{"formula": "NbTiGdCaO6", "sg": "Cc", "xc": "r2SCAN meta-GGA", "formation energy from the elements [eV atom⁻¹]": -3.3}
{"formula": "La2CuSiN4", "sg": "C2/m", "xc": "r2SCAN meta-GGA", "largest atomic magnetic moment [Bohr magnetons]": 0.23, "magnetization [T]": 0.00, "Fermi-level spin polarization magnitude [%]": 0.00, "E(lowest non-FM order) − E(FM) [meV per magnetic atom]": -5}
{"formula": "CoZnCa3O6", "sg": "C2/c", "xc": "r²SCAN+U", "atomic volume [A^3/atom]": 12}
{"formula": "LuPd2", "sg": "I4/mmm", "xc": "the learned potential PET-MAD, at its own relaxed structure and not DFT's", "equilibrium volume predicted by a machine-learned interatomic potential [A^3/atom]": 18.00, "formation energy from a machine learning potential at its own optimized geometries [eV atom⁻¹]": -0.852, "formation energy with respect to competing phases, with relaxations and energies from the same ML interatomic potential [meV per atom]": 121}